Simulation summary

orthorhombic AlLu3O6 [Cmc21], +3.6% biaxial strain in the (100) plane; HSE06+BSE; real part of the complex refractive index at 589 nm with excitonic effects: 2.015